DFT results

Rb2PdH6 in Fm-3m, no. 225, +1% (001) biaxial strain, out-of-plane dimension fixed / HSE06 / computed lowest direct bandgap 4.552 eV / energy relative to the unstrained structure 0.357 meV per atom / average in-plane normal stress (+ tensile, − compressive) 0.320 GPa
LiAs3O8 in C2/m, no. 12, +1.5% biaxial strain parallel to (001) / evGW@r²SCAN / computed lowest direct bandgap 4.669 eV
KPH in P1, +1.5% uniaxial strain along [100] / CAM-B3LYP / computed lowest direct bandgap 5.630 eV
Cs2KAg3O6 in C2/m, no. 12, in the KRb2Ag3O6 lattice / PBEsol / computed lowest direct bandgap 0.920 eV